1. Ti2GeSi3 in P2/c, +1% biaxial strain in the (001) plane: PET-OMat-S (machine-learned potential) volume 15 Å3/atom
2. ordered Hg$_{0.5}$Zn$_{0.5}$S$_{0.5}$Se$_{0.5}$ in R3m: DFT-PBEsol (remark: doubtful) lattice constant c 19.95 Å
3. β-Ge$_3$N$_4$ in P6$_3$/m: CHGNet 0.3.0+D3(BJ) (machine-learned potential) volume 12 Å3/atom
4. Li$_2$MgSi$_2$O$_6$ in R$\bar{3}$: GLLB-SC calculated bandgap 6.8 eV
5. TiTaAl$_6$ in Cmmm, +3% equibiaxial strain in (010), other strain components zero: DFT-PBE electronic DOS in a window of about ±0.2 eV centered on the Fermi energy 0.345 states/eV per atom, ΔE vs. the undeformed cell 25.39 meV/atom, avg. in-plane stress (+ = tension) 8.028 GPa
6. Ta2TiSi6 in C222: MACE-MPA-0 (machine-learned potential) (remark: without LO-TO splitting) maximum zone-center phonon frequency (no LO-TO splitting) 409 1/cm
7. Ni6BSi2 in P-62m, +1% biaxial strain in the (0001) plane, other dimensions held: SevenNet-0 (machine-learned potential) ΔE vs. the undeformed cell 2.704 meV/atom, avg. in-plane stress (+ = tension) 4.128 GPa
8. MnNbAs$_2$ in P$\bar{3}$m1: DFT-PBEsol electronic DOS in a window of about ±0.2 eV centered on the Fermi energy 0.759 states/eV per atom, Fermi-surface average of v$_F$ 3.083 10⁵ m/s, spin polarization near E$_F$ -27.48 %, maximum site-projected spin moment 3.047 μ_B